Task: estimate the PBEsol result for NaBaAgSnTe2S2 (space group C2).
Answer: formation energy -0.82 eV/atom

Q: What does LDA give for Cd3BeSe2Te2 (space group C2) (remark: doubtful: it includes the strain energy of another functional's geometry)?
A: The formation energy is -0.45 eV/atom.